Simulation summary

Task: estimate the CCSD(T)//ωB97X-D3(BJ) result for the gas-phase dissociative electron attachment e⁻ + InMeI2 → InI2 + CH3⁻ (remark: not checked against measurements).
Answer: thermochemical threshold at 0 K 2.47 eV

Q: What does PBE0-D3(BJ)//ωB97X-D3(BJ) give for the gas-phase ion-pair dissociation e⁻ + InCl2I → InClI⁺ + Cl⁻ + e⁻ (remark: not checked against measurements)?
A: The thermochemical threshold at 0 K is 7.78 eV.